DFT results

* rhombohedral Co2RhPt in R-3m, rhombohedral: RPBE magnetic moment 1.14 Bohr magnetons per atom
* tetragonal NiCoRuSi6 in I4mm, tetragonal, pressure: 3 GPa: SevenNet-0 (machine-learned potential) volume 13.6 Å^3/atom
* WSiC2 in P63mc: AM05 lowest optical-branch frequency at the BZ center (negative for an imaginary mode) 57.28 cm-1
* SrH4As2O8 in P-1: PBEsol (remark: doubtful: it includes the strain energy of another functional's geometry) E_form -1.49 eV per atom